Ge(111) surface with each outermost Ge atom capped by one H atom, surface Ge atom (bonded to 4 Ge; 0.8 Å below the surface's top heavy atom; one of 9 alike) by r2SCAN ΔSCF on r2SCAN+rVV10 geometries (remark: a 3p hole stands in for the 3d one) → Ge 3d5/2 XPS binding energy on the vacuum scale with single-line experimental calibration 33.84 eV, Ge 3d5/2 core-level shift with respect to the substrate line 0.07 eV, initial-state term of ΔE$_B$(Ge 3d5/2) relative to the substrate line -0.02 eV, ΔBE_final(Ge 3d5/2) vs. substrate peak 0.09 eV
H-terminated Si$_{0.5}$Ge$_{0.5}$(100)-(2×1) (one H per dimer atom) by HSE06 ΔSCF on r2SCAN+rVV10 geometries (remark: one random arrangement of the alloy; a 3p hole stands in for the 3d one) → interior Ge 3d5/2 XPS peak position (ca. 4 Å deep) on a vacuum-referenced binding-energy scale calibrated with one measured line 33.68 eV